First-principles data

We ran optB86b-vdW on Ta2CN (P3m1) (-3% biaxial strain in the (0001) plane) and found that its theoretical electronic band gap is 0.00 eV.
When ZrMn4P2 (P42/mnm) is calculated with PBE, the magnetic moment per atom is 0.00 Bohr magnetons per atom.
When LiBiO₂ (P4mm, #99) is calculated with r2SCAN+D4 (remark: doubtful: the cell is unstable against strain in DFT), the elastic modulus C11 is 119.1 GPa, the elastic modulus C12 is 122.5 GPa, the elastic modulus C13 is 15.79 GPa, the elastic modulus C33 is 39.22 GPa and the elastic modulus C44 is 9.50 GPa.
When NaGa₄ (I4/mmm, #139) (-3.6% biaxial strain in (001), no Poisson relaxation) is calculated with LDA, the DOS within ~0.2 eV of E_F is 0.190 states/eV per atom.
We ran PBEsol on In₃AuSn (Cm, #8) (+2.4% biaxial strain parallel to (001)) and found that its DOS within ~0.2 eV of E_F is 0.401 states/eV per atom and its mean in-plane stress σ_∥ (positive = tensile) is 2.060 GPa.
When ZrNbW₂N₄ (Pmm2, #25) is calculated with r2SCAN, the unit-cell parameter a is 2.953 Å, the unit-cell parameter b is 5.658 Å, the c is 5.113 Å, the volumetric mass density is 11.81 g/cc, the average nearest-neighbour interatomic distance is 2.177 Å and the shortest bond length from N to its first coordination sphere is 2.146 Å.
We ran MACE-MPA-0 (machine-learned potential) on RhAl₄ (R3̄m, #166) and found that its elastic modulus C44 is 35.41 GPa.
When rutile HfO2 (P42/mnm) is calculated with PBEsol, the static relative permittivity is 26.1. Experiment gives HfO2 (phase not stated) a static permittivity of 25 (bulk value).